Computed values

When a (001)-oriented surface of orthorhombic Pb3 S1 Se2 in Immm (19.2 Å film) is calculated with revTPSS (remark: doubtful: it includes the strain energy of another functional's geometry), the surface energy σ is 0.40 J m-2. We ran PW91 on the (001) surface of KI in Fm-3m (10.8 Å film) (remark: doubtful: it includes the strain energy of another functional's geometry) and found that its surface energy σ is 0.08 J m-2. When the (001) surface of KI (Fm-3m) is measured, the surface energy is 0.139 J/m² ((001) face, extrapolated to 0 K, cleavage or contact angle). When a (001)-oriented surface of rock-salt YSb in Fm-3m (9.2 Å film) is calculated with revPBE (remark: doubtful: it includes the strain energy of another functional's geometry), the surface energy σ is 0.49 J m-2. We ran PET-MAD-S 1.6 (machine-learned potential) on a (110)-oriented surface of B2 WMo (8.9 Å film) and found that its surface energy σ is 3.24 J m-2.